r2SCAN+rVV10 run on one K atom on free-standing graphene with a divacancy whose 4 rim atoms are replaced by N, where it lands (remark: the spin state depends on the k-mesh) finished: local magnetic moment on the K atom from Hirshfeld partitioning = 0.01 μB, total spin moment of the cell = 0.99 μB
r2SCAN+rVV10 run on single K atom on freestanding pristine monolayer PtSe2 in the 1T phase, where the adatom comes to rest (remark: the spin state depends on the k-mesh) finished: local magnetic moment on the K atom from Hirshfeld partitioning = 0.04 μB, total spin moment of the cell = 1 μB